Calculated properties

With HSE06 at r2SCAN's lattice, we obtain for a Pt(Si)-H(i) pair in diamond cubic Si (Fd-3m) (charge 0, Cs symmetry) a H–Pt bond length at the defect (64-site supercell, single k-point) of 1.614 Å.